Calculated properties

At the transition-state theory on r²SCAN+rVV10 level, the reaction thiophene → C4H3S* + H* (by C-H scission, with the H going to the surface's N) on clean (100)-oriented TiN surface (1.16 nm² supercell, gas pressure 10 Pa) (remark: this method missed its lab check on sticking probabilities; its electronic state is in doubt; with estimated vibrations) shows a log₁₀ of the Arrhenius prefactor for the surface reaction starting from the adsorbed state, in s⁻¹, at 250 °C of 13.7 and a base-10 logarithm of the unimolecular rate constant from the adsorbed state in s⁻¹ at 250 °C of -1.8.
According to transition-state theory on r²SCAN+rVV10, the reaction [C5H13O2Si]* + Ru(tmm)(CO)3 → [C5H13O2Si]Ru(tmm)(CO)2* + CO (Ru(tmm)(CO)3 = tricarbonyl(trimethylenemethane)ruthenium) at a full inhibitor layer of trimethoxy(propyl)silane (bound by Si(nPr)(OMe)3 + H* → SiC5H13O2* + CH4O; 2.3 per nm²) on hydroxylated monoclinic ZrO2(-111), with 4.5 bridging OH per nm² (1.33 nm² cell, gas at 10 Pa) (remark: not checked against measurements; from a constrained structure, not a true saddle; with estimated vibrations) has a log₁₀ of the Arrhenius prefactor for the surface reaction starting from the adsorbed state, in s⁻¹, at 250 °C of 13.2 and a base-10 logarithm of the unimolecular rate constant from the adsorbed state in s⁻¹ at 250 °C of -30.1.
According to transition-state theory on r²SCAN+rVV10, the reaction EtOH → OEt* + H* (by O-H scission; EtOH = ethanol) on amorphous Ta$_2$O$_5$ with 4.7 OH/nm² (1.27 nm² supercell, gas pressure 10 Pa) (remark: this method missed its lab check on sticking probabilities; a lower path may exist; one patch of a glass that a learned potential made; the slab has a lower form; with estimated vibrations) has a log₁₀ of the Arrhenius prefactor for the surface reaction starting from the adsorbed state, in s⁻¹, at 250 °C of 12.5 and a base-10 logarithm of the unimolecular rate constant from the adsorbed state in s⁻¹ at 250 °C of 6.5.
According to transition-state theory on r²SCAN+rVV10, the reaction Ru(tmm)(CO)3 → C7H5O3Ru* + H* (by C-H scission; Ru(tmm)(CO)3 = tricarbonyl(trimethylenemethane)ruthenium) at a full inhibitor layer of acetic acid (bound by AcOH → C2H3O2* + ½ H2; 7.4 per nm²), less one molecule per cell, on clean tungsten (110) surface (1.48 nm² supercell, gas pressure 10 Pa) (remark: not checked against measurements; a lower path may exist; with estimated vibrations) has a log₁₀ of the Arrhenius prefactor for the surface reaction starting from the adsorbed state, in s⁻¹, at 250 °C of 10.3 and a base-10 logarithm of the unimolecular rate constant from the adsorbed state in s⁻¹ at 250 °C of -15.8.
At the transition-state theory on r²SCAN+rVV10 level, the reaction HfCp2Cl2 → C10H9Cl2Hf* + H* (by C-H scission; HfCp2Cl2 = dichlorobis(cyclopentadienyl)hafnium) at a full inhibitor layer of acetylacetone (enol) (bound by Hacac → C5H7O2* + ½ H2; 2.5 per nm²) on clean ruthenium (0001) surface (1.57 nm² supercell, gas pressure 10 Pa) (remark: not checked against measurements; an unconfirmed saddle; the inhibitors move aside, over an unknown barrier; with estimated vibrations) shows a log₁₀ of the Arrhenius prefactor for the surface reaction starting from the adsorbed state, in s⁻¹, at 250 °C of 12.2 and a base-10 logarithm of the unimolecular rate constant from the adsorbed state in s⁻¹ at 250 °C of -2.4.
According to transition-state theory on r²SCAN+rVV10, the reaction MoCl5 → MoCl4* + Cl* at a full inhibitor layer of butanethiol (bound by BuSH + OH* → C4H9S* + H2O; 4.1 per nm²), less one molecule per cell, on amorphous WO$_3$ with 4.1 OH/nm² (model of the native oxide on W) (1.46 nm² supercell, gas pressure 10 Pa) (remark: not checked against measurements; from a constrained structure, not a true saddle; one patch of a glass that a learned potential made; with estimated vibrations) has a log₁₀ of the Arrhenius prefactor for the surface reaction starting from the adsorbed state, in s⁻¹, at 400 °C of 13.2 and a base-10 logarithm of the unimolecular rate constant from the adsorbed state in s⁻¹ at 400 °C of 1.6.
At the transition-state theory on r²SCAN+rVV10 level, the reaction O-[C5H15N2Si]* + Ru(EtCp)2 → O-Ru(EtCp)* + [C5H15N2Si]EtCp (Ru(EtCp)2 = bis(ethylcyclopentadienyl)ruthenium) at a full inhibitor layer of tris(dimethylamino)(methyl)silane (bound by SiMe(NMe2)3 + H* → SiC5H15N2* + C2H7N; 1.4 per nm²), less one molecule per cell, on amorphous SiO$_2$ with 4.1 OH/nm² (1.45 nm² supercell, gas pressure 10 Pa) (remark: not checked against measurements; from a constrained structure, not a true saddle; one patch of a glass that a learned potential made; the slab has a lower form; with estimated vibrations) shows a log₁₀ of the Arrhenius prefactor for the surface reaction starting from the adsorbed state, in s⁻¹, at 250 °C of 12.7 and a base-10 logarithm of the unimolecular rate constant from the adsorbed state in s⁻¹ at 250 °C of -36.9.
According to transition-state theory on r²SCAN+rVV10, the reaction N-[C4H8O]* + Ru(EtCp)(dmpd) → N-Ru(EtCp)* + [C4H8O]dmpd* (Ru(EtCp)(dmpd) = (2,4-dimethylpentadienyl)(ethylcyclopentadienyl)ruthenium) at a full inhibitor layer of butanal (bound by butanal → C4H8O*; 0.9 per nm²) on a-Si$_3$N$_4$ with 4.3 NH$_2$/nm² and 4.3 NH/nm² (1.16 nm² supercell, gas pressure 10 Pa) (remark: not checked against measurements; crowded by its periodic images; from a constrained structure, not a true saddle; its edge-sharing tetrahedra may be unusually reactive; one patch of a glass that a learned potential made; the slab has a lower form; with estimated vibrations) has a log₁₀ of the Arrhenius prefactor for the surface reaction starting from the adsorbed state, in s⁻¹, at 250 °C of 14.3 and a base-10 logarithm of the unimolecular rate constant from the adsorbed state in s⁻¹ at 250 °C of -48.2.
At the transition-state theory on r²SCAN+rVV10 level, the reaction Ru(acac)2(CO)2 → Ru(acac)2(CO)* + CO (Ru(acac)2(CO)2 = bis(acetylacetonato)dicarbonylruthenium) on Mo native oxide, modeled as a-MoO$_3$ with 4.1 OH/nm² (1.46 nm² supercell, gas pressure 10 Pa) (remark: this method missed its lab check on sticking probabilities; an upper limit; from a constrained structure, not a true saddle; its electronic state is in doubt; one patch of a glass that a learned potential made; with estimated vibrations) shows a log₁₀ of the Arrhenius prefactor for the surface reaction starting from the adsorbed state, in s⁻¹, at 250 °C of 11.4 and a base-10 logarithm of the unimolecular rate constant from the adsorbed state in s⁻¹ at 250 °C of -7.7.
At the transition-state theory on r²SCAN+rVV10 level, the reaction Mo(CO)6 → Mo(CO)5* + CO at a full inhibitor layer of hexanethiol (bound by HexSH + OH* → C6H13S* + H2O; 4.5 per nm²) on amorphous Al$_2$O$_3$ with 7.2 OH/nm² (1.11 nm² supercell, gas pressure 10 Pa) (remark: not checked against measurements; from a constrained structure, not a true saddle; one patch of a glass that a learned potential made; the slab has a lower form; with estimated vibrations) shows a log₁₀ of the Arrhenius prefactor for the surface reaction starting from the adsorbed state, in s⁻¹, at 250 °C of 12.3 and a base-10 logarithm of the unimolecular rate constant from the adsorbed state in s⁻¹ at 250 °C of -36.4.
At the transition-state theory on r²SCAN+rVV10 level, the reaction [C2H3O2]* + HfCp(NMe2)3 → NMe2* + [C2H3O2]Hf(C5H5)(NMe2)2* (HfCp(NMe2)3 = (cyclopentadienyl)tris(dimethylamido)hafnium) at a full inhibitor layer of acetic acid (bound by AcOH + OH* → C2H3O2* + H2O; 6.7 per nm²), less one molecule per cell, on amorphous HfO$_2$ with 6.7 OH/nm² (1.19 nm² supercell, gas pressure 10 Pa) (remark: not checked against measurements; one patch of a glass that a learned potential made; with estimated vibrations) shows a log₁₀ of the Arrhenius prefactor for the surface reaction starting from the adsorbed state, in s⁻¹, at 250 °C of 8.1 and a base-10 logarithm of the unimolecular rate constant from the adsorbed state in s⁻¹ at 250 °C of -15.2.
At the transition-state theory on r²SCAN+rVV10 level, the reaction [C4H10N]* + MoO2Cl2 → Cl* + [C4H10N]MoO2Cl* at a full inhibitor layer of butylamine (bound by BuNH2 → C4H10N* + ½ H2; 5.9 per nm²) on clean molybdenum (110) surface (1.54 nm² supercell, gas pressure 10 Pa) (remark: not checked against measurements; from a constrained structure, not a true saddle; the adsorbed precursor is ionized, so this holds only at about one per cell; the top may be a constrained point on the way into the layer; with estimated vibrations) shows a log₁₀ of the Arrhenius prefactor for the surface reaction starting from the adsorbed state, in s⁻¹, at 400 °C of 12.2 and a base-10 logarithm of the unimolecular rate constant from the adsorbed state in s⁻¹ at 400 °C of -4.2.
According to transition-state theory on r²SCAN+rVV10, the reaction [C4H9O3P]H* + Ru(EtCp)2 → [C4H9O3P]Ru(EtCp)* + EtCpH (Ru(EtCp)2 = bis(ethylcyclopentadienyl)ruthenium) at a full inhibitor layer of butylphosphonic acid (bound by BuPO3H2 + H* → PC4H10O3* + H2; 5.1 per nm²) on Si(100)-(2×1), with one H on each dimer atom (1.18 nm² cell, gas at 10 Pa) (remark: not checked against measurements; from a constrained structure, not a true saddle; with estimated vibrations) has a log₁₀ of the Arrhenius prefactor for the surface reaction starting from the adsorbed state, in s⁻¹, at 250 °C of 11.1 and a base-10 logarithm of the unimolecular rate constant from the adsorbed state in s⁻¹ at 250 °C of -53.1.
At the transition-state theory on r²SCAN+rVV10 level, the reaction N-H* + Ru(C6H6)(chd) → N-Ru(C6H6)(chd·H)* (Ru(C6H6)(chd) = (benzene)(1,3-cyclohexadiene)ruthenium) on AlN(0001), with NH2 on three in four of the top Al atoms and NH3 on the rest (1.00 nm² cell, gas at 10 Pa) (remark: this method missed its lab check on sticking probabilities; a lower path may exist; the polar slab has an unscreened field) shows a log₁₀ of the Arrhenius prefactor for the surface reaction starting from the adsorbed state, in s⁻¹, at 250 °C of 11.7 and a base-10 logarithm of the unimolecular rate constant from the adsorbed state in s⁻¹ at 250 °C of -10.0.
At the transition-state theory on r²SCAN+rVV10 level, the reaction Ru(tmm)(CO)3 → Ru(CO)3* + tmm* (Ru(tmm)(CO)3 = tricarbonyl(trimethylenemethane)ruthenium) at a full inhibitor layer of hexanethiol (bound by HexSH → C6H13S* + ½ H2; 6.1 per nm²), less one molecule per cell, on clean copper (111) surface (1.48 nm² supercell, gas pressure 10 Pa) (remark: not checked against measurements; a surface atom is drawn up, over an unknown barrier; from a constrained structure, not a true saddle; with estimated vibrations) shows a log₁₀ of the Arrhenius prefactor for the surface reaction starting from the adsorbed state, in s⁻¹, at 250 °C of 13.3 and a base-10 logarithm of the unimolecular rate constant from the adsorbed state in s⁻¹ at 250 °C of -24.2.
At the transition-state theory on r²SCAN+rVV10 level, the reaction Ru(tmm)(CO)3 → Ru(tmm)(CO)2* + CO (Ru(tmm)(CO)3 = tricarbonyl(trimethylenemethane)ruthenium) at a full inhibitor layer of bis(dimethylamino)dimethylsilane (bound by SiMe2(NMe2)2 + H* → SiC4H12N* + C2H7N; 1.9 per nm²), less one molecule per cell, on disordered RuO$_2$/Ru(0001) with 3.8 OH nm⁻², a stand-in for ruthenium's native oxide (1.57 nm² supercell, gas pressure 10 Pa) (remark: not checked against measurements; an unconfirmed saddle; one patch of a glass that a learned potential made; with estimated vibrations) shows a log₁₀ of the Arrhenius prefactor for the surface reaction starting from the adsorbed state, in s⁻¹, at 250 °C of 12.4 and a base-10 logarithm of the unimolecular rate constant from the adsorbed state in s⁻¹ at 250 °C of -3.6.
At the transition-state theory on r²SCAN+rVV10 level, the reaction O-H* + Ru(tmm)(CO)3 → O-Ru(CO)3(tmm·H)* (Ru(tmm)(CO)3 = tricarbonyl(trimethylenemethane)ruthenium) at a full inhibitor layer of acetylacetone (enol) (bound by Hacac + OH* → C5H7O2* + H2O; 2.8 per nm²), less one molecule per cell, on native cobalt oxide, modelled as wurtzite CoO(0001) with 5.7 bridging OH/nm² (1.40 nm² supercell, gas pressure 10 Pa) (remark: not checked against measurements; from a constrained structure, not a true saddle; the true top may be higher; with estimated vibrations) shows a log₁₀ of the Arrhenius prefactor for the surface reaction starting from the adsorbed state, in s⁻¹, at 250 °C of 12.9 and a base-10 logarithm of the unimolecular rate constant from the adsorbed state in s⁻¹ at 250 °C of -2.7.
At the transition-state theory on r²SCAN+rVV10 level, the reaction O-H* + MoO2Br2 → O-MoOBr2(OH)* on amorphous TiO2 with 4.1 OH per nm² (1.46 nm² cell, gas at 10 Pa) (remark: this method missed its lab check on sticking probabilities; a higher saddle may lie on the way; an unconfirmed saddle; from a constrained structure, not a true saddle; one patch of a glass that a learned potential made; with estimated vibrations) shows a log₁₀ of the Arrhenius prefactor for the surface reaction starting from the adsorbed state, in s⁻¹, at 250 °C of 12.9 and a base-10 logarithm of the unimolecular rate constant from the adsorbed state in s⁻¹ at 250 °C of 4.2.